Simulation summary

When adsorbed HCN on Ni(111) is calculated with detailed balance with unit sticking on r2SCAN+rVV10//rev-vdW-DF2 (remark: the same calculation in rev-vdW-DF2 missed its lab check on binding energies), the log10 of the thermal desorption rate constant k_des in s⁻¹ at 200 °C is -3.2, the log10 of the thermal desorption rate constant k_des in s⁻¹ at 300 °C is 0.3 and the log10 of the thermal desorption rate constant k_des in s⁻¹ at 400 °C is 2.7.